Simulation summary

Q: What does r²SCAN give for tetragonal La₂MgAg (space group P4/mmm, #123)?
A: The net magnetization is 0.055 T and the spin polarization at the Fermi level is 17 %.

Q: What does r2SCAN+U give for monoclinic Rb₂NaUI₆ (space group P2₁/c, #14)?
A: The net magnetization is 0.077 T.